First-principles data

Compound; Case; Theory; Mean length of the stretching bonds [Å]; Cartesian force constant between the bond's two atoms (along the bond) [eV/Å²]
α-quartz SiO2(0001) (9.7 geminal silanols nm⁻²); band of the Si-O stretch of OH bonded to Si (3 modes per cell) at the reacting site before the step O-H* + SiMe3(NMe2) → O-SiMe3* + HNMe2, supercell cross-section 1.4 nm²; r2SCAN+rVV10; 1.625; 26.4